Computed values

## CH$_2$-bridged OSG (SiCOH) with CH$_2$ at 25% of the bridging sites (modeled as Si$_{32}$C$_{16}$O$_{48}$H$_{32}$), reaction Si-O + HF → Si-F + H-O of one molecule with one Si-O bond, attack on Si bonded to 4 O, cleaving one typical 1.62 Å bond to O that bridges 2 Si at 144°
PBE0-D3(BJ) on r2SCAN+rVV10 geometries results
remark: the glass is a bond-switching model
calculated gamma-point energy gap of the simulation cell before exposure to the molecule: 7.01 eV
calculated Γ–Γ gap of the periodic cell at the reactant-complex geometry: 7.05 eV
calculated E$_g$(Γ) at the transition state: 6.93 eV
calculated E$_g$ (supercell, Γ, product state): 7.03 eV

## amorphous In-Ga-O with In:Ga = 3:1, O atom (bonded to 2 In and 1 Ga; to 3 In and 1 Ga without the defect; 2.47 Å from the defect) at an O vacancy (charge +2; the missing O was bonded to 3 In and 1 Ga; nearest metals In at 2.2 Å, Ga at 2.3 Å, In at 2.3 Å, In at 2.8 Å and Ga at 3.1 Å)
HSE06 on r2SCAN geometries results
remark: such values missed their lab check; a learned potential made the glass
¹⁷O C_Q: 5.58 MHz

## Ni$_2$Si (space group Pnma), substrate-free layer, 0.7 nm thick, parallel to the (001) plane, 12-atomic-layer slab, Ni-terminated on both sides, unrelaxed spacing of 0.64 Å to the subsurface Si layer
RPBE on rescaled r2SCAN geometries results
remark: not checked against measurements
energy per atom relative to the bulk crystal at 0 K: 0.342 eV/atom
effective surface energy γ$_{eff}$ at 0 K (excess energy per nominal area): 1.73 J m-2

## gaseous C2HCl3, name: trichloroethylene
CCSD(T)//ωB97X-D3(BJ) results
remark: not checked against measurements
vertical detachment energy of the anion: 2.68 eV

## electron-impact dissociative attachment of AlFBr gas forming AlBr and F⁻
ωB97M-V//ωB97X-D3(BJ) results
remark: not checked against measurements
thermodynamic threshold (T = 0 K): 1.12 eV

## ZnEt2 adsorbed on bare Si0.5Ge0.5(100), with buckled dimers (p(2×2)), coverage 0.82 per nm², reacted: split into ZnC2H5 (on Ge) and C2H5 (on Si), 1 Zn-C bond opened
RPBE-D3//r2SCAN+rVV10 results
remark: the same calculation in r2SCAN+rVV10 missed its lab check; one random arrangement of the alloy; other products may be lower
adsorption energy of the reacted state relative to the gas-phase molecule (negative if exothermic): -2.27 eV

## a parallel bilayer of MoSe2 midway between AbA BcB and AbA CaC stacking, at -2% biaxial strain, sites lettered from the bottom, anions in capitals
rev-vdW-DF2 results
remark: not checked against measurements; sensitive to the choice of valence shells
energy relative to AbA BcB stacking: 15.72 meV per unit cell
vertical separation between the closest atomic planes of neighboring layers: 3.310 Å

## RuH$_2$(PF$_3$) adsorbate on RuAl(100), Al-terminated
RPBE//rev-vdW-DF2 results
remark: the same calculation in rev-vdW-DF2 missed its lab check
formation energy (reference phases: Ru(s), HF(g), PH$_3$(g), H$_2$(g)): -2.83 eV

## AlIr (space group Pm$\bar{3}$m), isolated [100] wire in vacuum, 0.59 nm in diameter,, 6 atoms/cell, cell formula Al$_3$Ir$_3$
PBEsol on rescaled r2SCAN geometries results
remark: not checked against measurements
energy per atom relative to the bulk crystal at 0 K: 1.641 eV/atom
effective surface energy γ$_{eff}$ at 0 K (excess energy per nominal area): 2.87 J m-2

## transition state for SiCl(CH$_3$)$_3$ + Si(NH$_2$)$_4$ → Si(CH$_3$)$_3$(NHSi(NH$_2$)$_3$) + HCl in the gas phase, singlet path, step 2 of 2; second reactant: a molecular model of an amino group; surface modeled: silicon nitride
ωB97X-D3(BJ) results
magnitude of the imaginary vibrational frequency: 321 cm^-1
q$_{Hirshfeld}$ (first reactant fragment): -0.13 e

## substrate-free (100) film of beta-Ga$_2$O$_3$ (C2/m) made up of 6 cationic layers, indexed with a = 12.2 Å, b = 3.0 Å, c = 5.8 Å, (2×1) slab, each surface with 4 adsorbed HF per 35 Å²
r2SCAN+rVV10 results
remark: not checked against measurements; some molecules are loosely bound and turn easily; sensitive to the arrangement of H
absolute vacuum-level difference between the two surfaces: 0.00 eV
ionization energy shift with respect to the bare film (referenced to the bulk band edge, average of both faces): 1.01 eV

## perovskite SrTiO$_3$:Nb,N (1 Nb_Ti + 1 N_O per 8 f.u.), zero-stress geometry in P1, lowest-energy atomic arrangement found, axes chosen so that a$_{pc}$ ≤ b$_{pc}$ ≤ c$_{pc}$
r2SCAN+rVV10 results
remark: not checked against measurements
unit-cell dimension a: 3.897 Å
cell parameter along the b axis: 3.897 Å
lattice constant c: 3.962 Å
cell volume per formula unit: 60.17 Å3
average inter-octahedral bond angle at the shared anions: 170.5 deg

## thermal ALD of MoSi2 on Si-terminated tetragonal MoSi2(112) from MoH2Cp2, then SiH2I2, doses: 10 Pa for 2 s then 100 Pa for 10 s, with 5 s purges
a mean-field microkinetic model on RPBE//rev-vdW-DF2 (worse than guessing on published processes) results
remark: this model missed its lab check; growth from the precursor alone may be false; the model has no sink for the precursor's carbon, so any that stays limits growth; some by-products' volatility is assumed; saturation is unsure, as dense layers rebuild the surface; no growth of MoSi2; that may be false, as this functional puts deposition too far uphill
net Mo gain per ALD cycle at a substrate temperature of 400 °C: 0.00 atoms/nm²
net Si gain per ALD cycle at a substrate temperature of 400 °C: 0.00 atoms/nm²

## the reaction CH3NH* → CH2NH* + H* on Hf/N-terminated HfN(100)
r2SCAN+rVV10//rev-vdW-DF2 results
remark: not checked against measurements; the program warned about an electronic state
reaction energy with each species adsorbed separately: -0.09 eV

## Cd$_2$Hg (space group I4/mmm), r2SCAN-relaxed structure
r²SCAN results
⟨v$_F$⟩: 14.2 ×10⁵ m/s

## polar Pca2₁ HfO$_2$ with cation-site Nb and anion-site N fractions of 12.5% and 6.25% respectively, zero external stress, one Hf$_{28}$Nb$_4$O$_{60}$N$_4$ SQS supercell, one domain, index 1 for the long axis and 3 for the polar axis, pointing along P relative to fluorite
r2SCAN+rVV10 results
remark: not checked against measurements
elastic stiffness C$_{11}$: 406 GPa
elastic stiffness C$_{22}$: 422 GPa
elastic stiffness C$_{33}$: 418 GPa
elastic stiffness C$_{23}$: 139 GPa
elastic stiffness C$_{13}$: 118 GPa
elastic stiffness C$_{12}$: 152 GPa